First-principles data

With rev-vdW-DF2, we obtain for hexagonal AlSe (P6$_{3}$/mmc) a volume of 24 Å³ per atom.